Calculated properties

compound; space group; case; functional; remark; result
Au3Ag2In; Pmmn; (100) surface, 4.8 Å film; r2SCAN+SOC; -; workfunction 4.62 eV
tetragonal Rh14FeCr; P4/mmm; point defect Pt_Rh (site 2 of 5), 1 in 28; DFT-r2SCAN; doubtful; "density of states N(E) averaged over approximately E_F ± 0.4 eV 1.143 states/eV per atom; spin polarisation in the vicinity of the Fermi level 7.89 %; net magnetic moment of the simulation cell (spin only) 7.886 μ_B; maximum site-projected spin moment 3.425 μ_B"
monoclinic AlGa6As4Sb3; Cm; point defect Al_Sb (q = 0) (site 2 of 3), 42-atom cell, from the pure elements; DFT-r2SCAN; doubtful: it includes the strain energy of another functional's geometry; formation energy 1.44 eV
Ba4Bi2S; C2/m; -; r2SCAN+SOC; -; effective mass of electrons 0.33 m_0
monoclinic TaZrHfSi6; P2; point defect Pb_Ta, 1 in 4; r2SCAN+SOC; -; density of states N(E) averaged over approximately E_F ± 0.4 eV 0.295 states/eV per atom
trigonal Al9Cu2Ag2Ni2; P3m1; point defect V_Ni (q = 0) (site 2 of 2), 45-atom cell, from the pure elements; SevenNet-0 (machine-learned potential); -; formation energy 1.84 eV
Ca4AuSnN2; Amm2; (010) surface, 7.0 Å film; DFT-HSE06; doubtful: it includes the strain energy of another functional's geometry; E_surf 1.06 J m⁻²
IrPtCo6Si4; Pm; -; DFT-PBEsol; -; V/N 11.3 Å^3/atom
cubic Ti6CSb2; Fm-3m; -; PBEsol+DMFT; -; "largest screened d-shell local moment in the paramagnetic phase 0.243 μ_B; max. d-shell μ_inst 1.656 μ_B; quasi-particle mass in units of the bare band mass 1.321"
MgZnO2; P-4m2; (100) surface, 11.3 Å film; r2SCAN+D3(BJ)-ATM; -; E_surf 1.47 J m⁻²
monoclinic V2Ta3C5; C2/m; point defect P_C (next to 3 Ta and 3 V), 1 in 15; DFT-PBEsol; -; density of states N(E) averaged over approximately E_F ± 0.4 eV 0.377 states/eV per atom
TaMoS3Se; Cm; sheet, 2 layers; DFT (LDA); doubtful; workfunction 5.89 eV
RbNaS; P4/nmm; Pb substituting for Na, 1 in 8; DFT-r2SCAN; -; "net magnetic moment of the simulation cell (spin only) 1 μ_B; maximum site-projected spin moment 0.226 μ_B"
tetragonal Sn2Pb4CaSrTe8; I4/mmm; -; DFT-PBEsol; -; V/N 33.1 Å^3/atom
monoclinic AuPdCa; C2/m; point defect Cu_Au, 1 in 12; SOGGA; -; density of states N(E) averaged over approximately E_F ± 0.4 eV 0.365 states/eV per atom
hexagonal Fe3HoB2; P6/mmm; -; mBEEF; -; "density of states N(E) averaged over approximately E_F ± 0.4 eV 1.017 states/eV per atom; spin polarisation in the vicinity of the Fermi level -74.44 %; maximum site-projected spin moment 3.448 μ_B"
orthorhombic MoTaHf2Si2; Pmc21; -; SevenNet-l3i5 (machine-learned potential); -; bulk elastic modulus 171 GPa
tetragonal NiFeHf6; I4/mmm; -; DFT-r2SCAN; -; heat of formation -0.07 eV per atom
tetragonal Nb2Ti; I4/mmm; (001) surface plane, 9.6 Å film; HSEsol; -; workfunction 3.78 eV
tetragonal InIr2Hf; I4/mmm; (100) surface plane, 8.6 Å film; DFT-HSE06; -; calculated energy band gap 0.00 eV
orthorhombic Ga3NiPt4Y2; C222; point defect Cd_Ga (8-fold site), 1 in 9; TASK; -; density of states N(E) averaged over approximately E_F ± 0.4 eV 0.454 states/eV per atom
monoclinic USb2O6; C2/m; freestanding sheet, 1 layer; r2SCAN+rVV10+SOC; -; electron affinity χ 4.40 eV
tetragonal In3PtSc4; P4/mmm; (110) surface plane, 6.8 Å film; DFT-r2SCAN; -; E_surf 1.08 J m⁻²
tetragonal Nb3Ge2; P4/mbm; point defect Nb_Ge (q = 0), 30-atom cell, Ge-rich; r2SCAN+rVV10; doubtful: it includes the strain energy of another functional's geometry; formation energy 3.72 eV